First-principles data

Compound & Case & Functional & Remark & Result \\
\hline
amorphous InGaZnO4 of low density (5.24 g/cm³) & O atom (bonded to 1 In and 2 Ga; 2.55 Å from the defect) at an O vacancy holding one H (charge -1; as H on metal; the missing O was bonded to 2 Ga and 1 Zn; nearest metals Ga at 1.4 Å, Ga at 1.4 Å, Zn at 1.9 Å, Ga at 3.8 Å and In at 3.8 Å) & LAK on r2SCAN geometries & such values missed their lab check; a learned potential made the glass; metals trap two of the electrons, and in HSE06 such forms are almost never as stable as charge +1 & ¹⁷O quadrupolar coupling constant C_Q 4.78 MHz \\
amorphous In-Ga-Zn oxide (In:Ga:Zn = 3:1:1) & O atom (bonded to 3 In; to 4 In without the defect; 3.22 Å from the defect) at interstitial H (charge -1; as H on metal; nearest metals In at 1.8 Å, Ga at 1.9 Å, In at 2.8 Å, In at 3.0 Å and In at 3.2 Å) & HSE06 on r2SCAN geometries & such values missed their lab check; a learned potential made the glass; usually not the lowest form at this charge & ¹⁷O quadrupolar coupling constant C_Q 3.03 MHz \\
amorphous gallium zinc oxide with an atomic Ga:Zn ratio of 1:1 & O atom (bonded to 1 Ga and 2 Zn; 2.76 Å from the defect) at an O vacancy holding one H (charge -1; as H on metal; the missing O was bonded to 2 Ga and 2 Zn; nearest metals Ga at 1.5 Å, Ga at 1.6 Å, Zn at 1.9 Å, Zn at 2.4 Å and Zn at 2.9 Å) & LAK on r2SCAN geometries & such values missed their lab check; a learned potential made the glass; metals trap two of the electrons, and in HSE06 such forms are almost never as stable as charge +1 & ¹⁷O quadrupolar coupling constant C_Q 5.30 MHz \\
amorphous form of Ga$_2$O$_3$ & O atom (bonded to 3 Ga; 2.49 Å from the defect) at an O vacancy holding one H (charge +1; as H on metal; the missing O was bonded to 3 Ga; nearest metals Ga at 1.8 Å, Ga at 1.8 Å, Ga at 2.6 Å, Ga at 3.1 Å and Ga at 3.4 Å) & LAK on r2SCAN geometries & such values missed their lab check; a learned potential made the glass & ¹⁷O quadrupolar coupling constant C_Q 5.24 MHz \\
non-crystalline In–Ga–Zn oxide with [In]:[Ga]:[Zn] = 2:2:1 & O atom (bonded to 2 In and 1 Ga; 3.92 Å from the defect) at interstitial H (charge -1; as H on metal; nearest metals In at 1.9 Å, In at 2.0 Å, Zn at 2.5 Å, Ga at 2.7 Å and Zn at 3.1 Å) & r²SCAN & such values missed their lab check; a learned potential made the glass; usually not the lowest form at this charge; includes a lasting rearrangement of the glass & ¹⁷O quadrupolar coupling constant C_Q 4.25 MHz; electric-field-gradient (EFG) asymmetry η 0.19 \\
non-crystalline In–Ga–Zn oxide with [In]:[Ga]:[Zn] = 10:1:1 & O atom (bonded to 4 In; 3.57 Å from the defect) at interstitial H (charge -1; as H on metal; nearest metals In at 1.8 Å, In at 1.9 Å, Ga at 3.1 Å, Ga at 3.3 Å and In at 3.3 Å) & HSE06 on r2SCAN geometries & such values missed their lab check; a learned potential made the glass; usually not the lowest form at this charge; includes a lasting rearrangement of the glass & ¹⁷O quadrupolar coupling constant C_Q 2.77 MHz \\
amorphous In-Ga-Zn oxide (In:Ga:Zn = 5:1:3) & O atom (bonded to 2 In and 2 Zn; 3.33 Å from the defect) at interstitial H (charge +1; as a hydroxyl; nearest metals In at 2.3 Å, In at 2.5 Å, In at 2.6 Å, Ga at 2.6 Å and In at 3.2 Å) & r²SCAN & such values missed their lab check; a learned potential made the glass & ¹⁷O quadrupolar coupling constant C_Q -2.77 MHz; electric-field-gradient (EFG) asymmetry η 0.55 \\
amorphous Ga-Zn oxide (Ga:Zn = 2:1) & O atom (bonded to 3 Ga and 1 Zn; 3.72 Å from the defect) at interstitial H (charge -1; as a hydroxyl; nearest metals Zn at 2.6 Å, Zn at 2.6 Å, Zn at 2.6 Å, Zn at 2.7 Å and Zn at 2.7 Å) & HSE06 on r2SCAN geometries & such values missed their lab check; a learned potential made the glass; metals trap two of the electrons, and in HSE06 such forms are almost never as stable as charge +1; includes a lasting rearrangement of the glass & ¹⁷O quadrupolar coupling constant C_Q -1.83 MHz \\
amorphous In-Ga-Zn oxide (In:Ga:Zn = 3:2:1) & O atom (bonded to 3 In and 1 Zn; 3.39 Å from the defect) at an O vacancy holding one H (charge +1; as H on metal; the missing O was bonded to 2 In and 2 Ga; nearest metals Ga at 2.1 Å, In at 2.2 Å, In at 2.2 Å, Ga at 2.4 Å and In at 3.5 Å) & r²SCAN & such values missed their lab check; a learned potential made the glass & ¹⁷O quadrupolar coupling constant C_Q 3.80 MHz; electric-field-gradient (EFG) asymmetry η 0.65 \\
non-crystalline In–Ga–Zn oxide with [In]:[Ga]:[Zn] = 1:1:2 & O atom (bonded to 1 In, 1 Ga and 2 Zn at 1.84 to 2.19 Å), undefected host, quenched structure no. 4 & LAK on r2SCAN geometries & such values missed their lab check; a learned potential made the glass; the sign means little, as η is near 1 & ¹⁷O quadrupolar coupling constant C_Q 3.90 MHz \\
non-crystalline In–Ga–Zn oxide with [In]:[Ga]:[Zn] = 1:3:2 & O atom (bonded to 2 Ga and 2 Zn; 2.48 Å from the defect) (the lower in coupling of 2 such) at an O vacancy holding two H (charge 0; as two H on metals; the missing O was bonded to 1 Ga and 3 Zn; nearest metals Ga at 1.8 Å, Zn at 2.0 Å, Zn at 2.2 Å, Zn at 2.2 Å and Ga at 3.0 Å) & HSE06 on r2SCAN geometries & such values missed their lab check; a learned potential made the glass & ¹⁷O quadrupolar coupling constant C_Q -3.88 MHz \\
amorphous In-Ga oxide (In:Ga = 1:1) & O atom (bonded to 2 In and 1 Ga; 3.74 Å from the defect) at an O vacancy (charge +2; the missing O was bonded to 1 In and 2 Ga; nearest metals Ga at 1.7 Å, Ga at 1.8 Å, In at 2.1 Å, Ga at 3.0 Å and Ga at 3.2 Å) & HSE06 on r2SCAN geometries & such values missed their lab check; a learned potential made the glass & ¹⁷O quadrupolar coupling constant C_Q 3.90 MHz \\
non-crystalline In–Ga–Zn oxide with [In]:[Ga]:[Zn] = 1:3:6 & O atom (bonded to 1 Ga and 3 Zn; 2.52 Å from the defect) at an O vacancy holding one H (charge -1; as H on metal; the missing O was bonded to 1 Ga and 3 Zn; nearest metals Zn at 1.4 Å, Zn at 1.4 Å, Zn at 1.6 Å, Zn at 3.4 Å and Zn at 3.4 Å) & LAK on r2SCAN geometries & such values missed their lab check; a learned potential made the glass; metals trap two of the electrons, and in HSE06 such forms are almost never as stable as charge +1; the sign means little, as η is near 1 & ¹⁷O quadrupolar coupling constant C_Q 3.15 MHz \\
non-crystalline In–Ga–Zn oxide with [In]:[Ga]:[Zn] = 1:2:1 & O atom (bonded to 1 In and 2 Ga at 1.83 to 2.29 Å), undefected host, quenched structure no. 3 & r²SCAN & such values missed their lab check; a learned potential made the glass & ¹⁷O quadrupolar coupling constant C_Q 5.03 MHz; electric-field-gradient (EFG) asymmetry η 0.57 \\
amorphous indium gallium oxide with an atomic In:Ga ratio of 1:5 & O atom (bonded to 1 In and 2 Ga; 3.71 Å from the defect) at an O vacancy (charge +2; the missing O was bonded to 1 In and 3 Ga; nearest metals In at 2.0 Å, Ga at 2.2 Å, Ga at 2.4 Å, Ga at 2.8 Å and Ga at 3.3 Å) & r²SCAN & such values missed their lab check; a learned potential made the glass; includes a lasting rearrangement of the glass & ¹⁷O quadrupolar coupling constant C_Q 5.09 MHz; electric-field-gradient (EFG) asymmetry η 0.12 \\
amorphous In-Ga-Zn oxide (In:Ga:Zn = 4:2:3) & O atom (bonded to 1 Ga and 2 Zn; to 1 In, 1 Ga and 2 Zn without the defect; 2.74 Å from the defect) at an O vacancy (charge +2; the missing O was bonded to 1 In, 1 Ga and 2 Zn; nearest metals Zn at 2.3 Å, Zn at 2.3 Å, Ga at 2.9 Å, Ga at 3.2 Å and In at 3.7 Å) & LAK on r2SCAN geometries & such values missed their lab check; a learned potential made the glass; includes a lasting rearrangement of the glass & ¹⁷O quadrupolar coupling constant C_Q 4.57 MHz \\